DFT results

## Ag6BiSbS4Se4 (space group P1)
r²SCAN results
energy relative to the composition-weighted average of Ag₃SbS₂Se₂ and Ag₃BiS₂Se₂ in their C2 forms: 2.921 meV/atom

## Mg₂Cd₃ZnS₆ (space group P3m1)
HSE results
calculated largest Eg near the Fermi energy: 2.731 eV
calculated energy separation between the highest filled and lowest empty states: 2.731 eV